Calculated properties

* tetragonal (P42/nmc) HfO2 with Y on 6.25% of the cation sites and compensating vacancies on 1.56% of the O sites, clamped to the polar phase's (111) plane at 0% biaxial strain, in its own lowest orientation, one quasi-random Hf30Y2O63 cell: PBEsol (remark: not checked against measurements; the tetragonal cell is distorted, and is tetragonal only on average) minimum pseudocubic lattice parameter 5.069 Å, intermediate pseudocubic lattice parameter 5.075 Å, largest of the three pseudocubic cell lengths 5.161 Å
* (Al, Ta)-codoped t-ZrO2 (P42/nmc) with dopants on 6.25% and 6.25% of cation sites, respectively, fully relaxed, single Zr28Al2Ta2O64 SQS: LDA (remark: not checked against measurements) minimum pseudocubic lattice parameter 5.006 Å, intermediate pseudocubic lattice parameter 5.014 Å, largest of the three pseudocubic cell lengths 5.131 Å